Computed values

Q: What does BEEF-vdW give for TiCo₃B in Pm3̄m, cubic (lattice fixed to that of ZrCo₃B)?
A: The mean density of states in a window of roughly ±0.2 eV centred on E_F is 0.380 states/eV per atom and the largest single-site spin moment (m_max) is 0.000 μ_B.

Q: What does HSEsol+SOC give for ScZrP2 in R-3m?
A: The mean density of states in a window of roughly ±0.2 eV centred on E_F is 0.331 states/eV per atom and the mean Fermi velocity ⟨v_F⟩ is 7.273 10⁵ m/s.

Q: What does WC give for NiAu2Zn in P4/mmm?
A: The mean density of states in a window of roughly ±0.2 eV centred on E_F is 0.278 states/eV per atom and the mean Fermi velocity ⟨v_F⟩ is 5.222 10⁵ m/s.

Q: What does HSE06 give for Na₃IF₂ in P3̄m1, trigonal?
A: The theoretical smallest direct gap is 2.178 eV and the hole eff. mass (directional harmonic avg.) is 0.518 m0.

Q: What does HSE06 give for Ga5P4Sb in Imm2 (-0.5% biaxial strain in the (100) plane)?
A: The unit-cell parameter a is 3.964 Å, the b-axis lattice constant is 19.70 Å, the c lattice constant is 5.563 Å, the theoretical density is 4.543 g/cm^3, the average nearest-neighbour interatomic distance is 2.382 Å and the shortest center-to-vertex distance in the Sb coordination polyhedron is 2.562 Å.

Q: What does r²SCAN give for MnAlTe in F4̄3m, cubic (lattice fixed to that of MnRhTe)?
A: The mean density of states in a window of roughly ±0.2 eV centred on E_F is 0.825 states/eV per atom, the mean Fermi velocity ⟨v_F⟩ is 4.381 10⁵ m/s, the near-E_F spin polarization is -41.48 % and the largest single-site spin moment (m_max) is 3.694 μ_B.

Task: estimate the revM11 result for RbSr₂O₆I in R3̄, rhombohedral.
Answer: theoretical band gap 9.92 eV

Q: What does AFQMC give for zinc-blende MgTe?
A: The atomisation energy per atom is 3.053 eV/atom.
Measurements on MgTe (phase not stated) find a cohesive energy of 132 kcal/mol (four-coordinate structure).

Q: What does LDA give for MgCuInS₃ in Cm, monoclinic (remark: doubtful)?
A: The hole eff. mass (directional harmonic avg.) is 0.275 m0.

Q: What does LDA give for Zr2Se in Cmcm?
A: The mean density of states in a window of roughly ±0.4 eV centred on E_F is 0.625 states/eV per atom.

Task: estimate the PET-MAD-S 1.6 (machine-learned potential) result for Ba₂PdH₄ in I4/mmm, tetragonal.
Answer: mean atomic volume 17.6 Å³ per atom

Task: estimate the B3LYP result for YHgNS in R3̄m, rhombohedral.
Answer: theoretical band gap 1.11 eV

Task: estimate the PBEsol result for CsLuGaF₇ in Amm2, orthorhombic (remark: without LO-TO splitting).
Answer: top zone-centre optical mode 545 1/cm

Task: estimate the r²SCAN result for CaAgPO₄ in I4̄, tetragonal (remark: without LO-TO splitting).
Answer: top zone-centre optical mode 1009 1/cm

Task: estimate the MS-B86bl result for TaMoPd₂ in Cmmm, orthorhombic.
Answer: mean density of states in a window of roughly ±0.2 eV centred on E_F 0.682 states/eV per atom and mean Fermi velocity ⟨v_F⟩ 4.176 10⁵ m/s

Task: estimate the SG4 result for CaPbHf₂O₆ in Imm2, orthorhombic.
Answer: CBM effective mass 0.50 m0

Task: estimate the HSE06 result for YAgO in P4/nmm.
Answer: mean atomic volume 18.7 Å³ per atom

Q: What does PET-OMAD-S (machine-learned potential) give for CaTlN in P4/nmm, tetragonal?
A: The G_H is 43.35 GPa, the E_VRH is 107.1 GPa, the elastic stiffness coefficient c11 is 116.3 GPa, the elastic stiffness coefficient c12 is 39.27 GPa, the elastic stiffness coefficient c13 is 29.19 GPa and the elastic stiffness coefficient c33 is 186.7 GPa.

Task: estimate the PBEsol result for CaAs2O6 in C2/m.
Answer: CBM effective mass 0.51 m0

Q: What does r2SCAN+D3(BJ) give for MgGa₂HfO₆ in R3, rhombohedral?
A: The CBM effective mass is 0.38 m0.

Q: What does HSE06+D3 give for Ga2TeSe in R3m (-1.5% biaxial strain in the (0001) plane)?
A: The mean atomic volume is 28.0 Å³ per atom.

Q: What does PBEsol give for BaCdAl₂Si in Imm2, orthorhombic (remark: doubtful)?
A: The free-carrier plasma energy averaged over all directions is 3.119 eV and the ρ × λ (directional average) is 32.27 10⁻¹⁶ Ω m².

Task: estimate the r²SCAN result for Pb₄SnSSe₄ in R3m, rhombohedral (remark: doubtful).
Answer: hole eff. mass (directional harmonic avg.) 0.115 m0

Task: estimate the HISS result for Y₃Ru₂In in P4/mmm, tetragonal.
Answer: theoretical band gap 0.00 eV

Q: What does TPSSh give for CdAlSbTe in R3m, rhombohedral (lattice fixed to that of ZnAlSbTe)?
A: The theoretical smallest direct gap is 2.317 eV.

Q: What does HSE06 give for Mg2GeO4 in Fddd (remark: doubtful: it includes the strain energy of another functional's geometry)?
A: The E_f is -2.35 eV/atom.

Q: What does r2SCAN+rVV10 give for BaCaC2O6 in P21/m?
A: The E_f is -2.51 eV/atom.

Q: What does r²SCAN give for K2GaBiO4 in P2/m (remark: without LO-TO splitting)?
A: The top zone-centre optical mode is 504 1/cm.

Task: estimate the HSE06 result for Pt₂CuAl₅ in Pm, monoclinic (lattice fixed to that of Ni₂CuAl₅).
Answer: theoretical band gap 0.00 eV

Q: What does PBEsol give for Ba₂LaAu in P4/mmm, tetragonal?
A: The softest optical mode frequency at q = 0 (negative if unstable) is 42.40 1/cm.

Task: estimate the HSE06+D3(BJ) result for PbCl4 in C2/c (at 3 GPa).
Answer: theoretical smallest direct gap 2.818 eV

Q: What does r2SCAN+SOC give for BaSrZn2SiGe in P3m1?
A: The mean atomic volume is 25.6 Å³ per atom.